{"compound": "BaZnO2", "space_group": "P3_121", "method": "AMSET without the carriers' screening of phonons (r2SCAN's bands fitted to HSE06's, with spin-orbit coupling)", "p-type carrier mobility at 600 K computed with AMSET [cm2/V·s]": 0.0, "(S²σ)_max for hole doping (AMSET, T = 600 K) [μW/(cm K²)]": 2.3, "p-type Seebeck coefficient S (10¹⁹ cm⁻³, 600 K, AMSET) [μV K⁻¹]": 596, "dimensionless figure of merit at 600 K, optimized over hole concentration, for an assumed phonon thermal conductivity": 0.13, "hole mobility μh at 600 K along the second-highest-mobility axis (AMSET) [cm2/V·s]": 0.0, "polar optical phonon scattering rate of holes in the pure crystal at 600 K [per ps]": 651.7}
{"compound": "BeP2", "space_group": "C2/c", "method": "AMSET without the carriers' screening of phonons (r2SCAN's bands fitted to HSE06's, with spin-orbit coupling)", "p-type carrier mobility at 600 K computed with AMSET [cm2/V·s]": 388, "(S²σ)_max for hole doping (AMSET, T = 600 K) [μW/(cm K²)]": 54.0, "p-type Seebeck coefficient S (10¹⁹ cm⁻³, 600 K, AMSET) [μV K⁻¹]": 417, "dimensionless figure of merit at 600 K, optimized over hole concentration, for an assumed phonon thermal conductivity": 1.52, "hole mobility μh at 600 K along the second-highest-mobility axis (AMSET) [cm2/V·s]": 400, "polar optical phonon scattering rate of holes in the pure crystal at 600 K [per ps]": 4.1}
{"compound": "KAlH2", "space_group": "Cmcm", "method": "AMSET without the carriers' screening of phonons (r2SCAN's bands fitted to HSE06's, with spin-orbit coupling)", "p-type carrier mobility at 600 K computed with AMSET [cm2/V·s]": 10, "(S²σ)_max for hole doping (AMSET, T = 600 K) [μW/(cm K²)]": 14.4, "p-type Seebeck coefficient S (10¹⁹ cm⁻³, 600 K, AMSET) [μV K⁻¹]": 489, "dimensionless figure of merit at 600 K, optimized over hole concentration, for an assumed phonon thermal conductivity": 0.67, "hole mobility μh at 600 K along the second-highest-mobility axis (AMSET) [cm2/V·s]": 0.0, "polar optical phonon scattering rate of holes in the pure crystal at 600 K [per ps]": 350.8}
{"compound": "LuBiTe3", "space_group": "R3m", "method": "AMSET without the carriers' screening of phonons (r2SCAN's bands fitted to HSE06's, with spin-orbit coupling)", "p-type carrier mobility at 600 K computed with AMSET [cm2/V·s]": 49, "(S²σ)_max for hole doping (AMSET, T = 600 K) [μW/(cm K²)]": 10.0, "p-type Seebeck coefficient S (10¹⁹ cm⁻³, 600 K, AMSET) [μV K⁻¹]": 155, "dimensionless figure of merit at 600 K, optimized over hole concentration, for an assumed phonon thermal conductivity": 0.27, "hole mobility μh at 600 K along the second-highest-mobility axis (AMSET) [cm2/V·s]": 61, "polar optical phonon scattering rate of holes in the pure crystal at 600 K [per ps]": 134.4}
{"compound": "chalcopyrite AgGaS2", "method": "AMSET without the carriers' screening of phonons (r2SCAN's bands fitted to HSE06's, with spin-orbit coupling)", "p-type carrier mobility at 600 K computed with AMSET [cm2/V·s]": 6, "(S²σ)_max for hole doping (AMSET, T = 600 K) [μW/(cm K²)]": 10.2, "p-type Seebeck coefficient S (10¹⁹ cm⁻³, 600 K, AMSET) [μV K⁻¹]": 481, "dimensionless figure of merit at 600 K, optimized over hole concentration, for an assumed phonon thermal conductivity": 0.42, "hole mobility μh at 600 K along the second-highest-mobility axis (AMSET) [cm2/V·s]": 6, "polar optical phonon scattering rate of holes in the pure crystal at 600 K [per ps]": 206.3}
{"compound": "CdSbS2Br", "space_group": "C2/m", "method": "AMSET without the carriers' screening of phonons (r2SCAN's bands fitted to HSE06's, with spin-orbit coupling)", "p-type carrier mobility at 600 K computed with AMSET [cm2/V·s]": 2, "(S²σ)_max for hole doping (AMSET, T = 600 K) [μW/(cm K²)]": 4.3, "p-type Seebeck coefficient S (10¹⁹ cm⁻³, 600 K, AMSET) [μV K⁻¹]": 515, "dimensionless figure of merit at 600 K, optimized over hole concentration, for an assumed phonon thermal conductivity": 0.22, "hole mobility μh at 600 K along the second-highest-mobility axis (AMSET) [cm2/V·s]": 1, "polar optical phonon scattering rate of holes in the pure crystal at 600 K [per ps]": 645.6}
{"compound": "Sr3P2", "space_group": "I-42d", "method": "AMSET without the carriers' screening of phonons (r2SCAN's bands fitted to HSE06's, with spin-orbit coupling)", "p-type carrier mobility at 600 K computed with AMSET [cm2/V·s]": 5, "(S²σ)_max for hole doping (AMSET, T = 600 K) [μW/(cm K²)]": 3.4, "p-type Seebeck coefficient S (10¹⁹ cm⁻³, 600 K, AMSET) [μV K⁻¹]": 409, "dimensionless figure of merit at 600 K, optimized over hole concentration, for an assumed phonon thermal conductivity": 0.19, "hole mobility μh at 600 K along the second-highest-mobility axis (AMSET) [cm2/V·s]": 7, "polar optical phonon scattering rate of holes in the pure crystal at 600 K [per ps]": 276.4}
{"compound": "Cd2Zn2Te3Se", "space_group": "C2", "method": "AMSET without the carriers' screening of phonons (r2SCAN's bands fitted to HSE06's, with spin-orbit coupling)", "p-type carrier mobility at 600 K computed with AMSET [cm2/V·s]": 25, "(S²σ)_max for hole doping (AMSET, T = 600 K) [μW/(cm K²)]": 11.5, "p-type Seebeck coefficient S (10¹⁹ cm⁻³, 600 K, AMSET) [μV K⁻¹]": 369, "dimensionless figure of merit at 600 K, optimized over hole concentration, for an assumed phonon thermal conductivity": 0.47, "hole mobility μh at 600 K along the second-highest-mobility axis (AMSET) [cm2/V·s]": 23, "polar optical phonon scattering rate of holes in the pure crystal at 600 K [per ps]": 114.9}
{"compound": "CsLaZnTe3", "space_group": "Cmcm", "method": "AMSET without the carriers' screening of phonons (r2SCAN's bands fitted to HSE06's, with spin-orbit coupling)", "p-type carrier mobility at 600 K computed with AMSET [cm2/V·s]": 5, "(S²σ)_max for hole doping (AMSET, T = 600 K) [μW/(cm K²)]": 2.8, "p-type Seebeck coefficient S (10¹⁹ cm⁻³, 600 K, AMSET) [μV K⁻¹]": 379, "dimensionless figure of merit at 600 K, optimized over hole concentration, for an assumed phonon thermal conductivity": 0.15, "hole mobility μh at 600 K along the second-highest-mobility axis (AMSET) [cm2/V·s]": 2, "polar optical phonon scattering rate of holes in the pure crystal at 600 K [per ps]": 398.9}
{"compound": "Al2Se3", "space_group": "Cc", "method": "AMSET without the carriers' screening of phonons (r2SCAN's bands fitted to HSE06's, with spin-orbit coupling)", "p-type carrier mobility at 600 K computed with AMSET [cm2/V·s]": 3, "(S²σ)_max for hole doping (AMSET, T = 600 K) [μW/(cm K²)]": 4.5, "p-type Seebeck coefficient S (10¹⁹ cm⁻³, 600 K, AMSET) [μV K⁻¹]": 488, "dimensionless figure of merit at 600 K, optimized over hole concentration, for an assumed phonon thermal conductivity": 0.23, "hole mobility μh at 600 K along the second-highest-mobility axis (AMSET) [cm2/V·s]": 1, "polar optical phonon scattering rate of holes in the pure crystal at 600 K [per ps]": 373.4}
{"compound": "thiogallate-type CdAl2Se4", "method": "AMSET without the carriers' screening of phonons (r2SCAN's bands fitted to HSE06's, with spin-orbit coupling)", "p-type carrier mobility at 600 K computed with AMSET [cm2/V·s]": 3, "(S²σ)_max for hole doping (AMSET, T = 600 K) [μW/(cm K²)]": 7.3, "p-type Seebeck coefficient S (10¹⁹ cm⁻³, 600 K, AMSET) [μV K⁻¹]": 522, "dimensionless figure of merit at 600 K, optimized over hole concentration, for an assumed phonon thermal conductivity": 0.36, "hole mobility μh at 600 K along the second-highest-mobility axis (AMSET) [cm2/V·s]": 3, "polar optical phonon scattering rate of holes in the pure crystal at 600 K [per ps]": 286.5}
{"compound": "ilmenite NaBiO3", "space_group": "R-3", "method": "AMSET without the carriers' screening of phonons (r2SCAN's bands fitted to HSE06's, with spin-orbit coupling)", "p-type carrier mobility at 600 K computed with AMSET [cm2/V·s]": 0.0, "(S²σ)_max for hole doping (AMSET, T = 600 K) [μW/(cm K²)]": 1.3, "p-type Seebeck coefficient S (10¹⁹ cm⁻³, 600 K, AMSET) [μV K⁻¹]": 708, "dimensionless figure of merit at 600 K, optimized over hole concentration, for an assumed phonon thermal conductivity": 0.08, "hole mobility μh at 600 K along the second-highest-mobility axis (AMSET) [cm2/V·s]": 0.0, "polar optical phonon scattering rate of holes in the pure crystal at 600 K [per ps]": 550.3}